DFT results

Q: What does r2SCAN give for N in an interstitial position in trigonal tungsten hemicarbide in P-31m (another low-energy configuration, substitutional N on the C sublattice with the ejected C left off-lattice, N with 6 W and 1 C neighbors and 0.23 Å from the closest C site of the perfect crystal)?
A: The ħω_min of the three N normal modes (frozen host) is 59 meV, the N LVM energy (middle of 3 modes, fixed host) is 65 meV and the vibrational quantum hν of N in a rigid host (stiffest of three modes) is 65 meV.